Simulation summary

A Fe–Li defect pair (Fe_Ga–Li_Ga) in wurtzite GaN (charge -2, spin 5/2, about Cs symmetry, nucleus: Li with 4 N at 2.03 to 2.08 Å, part of the defect, 3.13 Å from the atom with the most spin) was studied in HSE06, where its ⁷Li A-tensor eigenvalue with the smallest absolute value equals -0.03 MHz, its ⁷Li principal hyperfine coupling constant of intermediate magnitude equals -0.31 MHz and its ⁷Li A-tensor eigenvalue with the largest absolute value equals 2.67 MHz.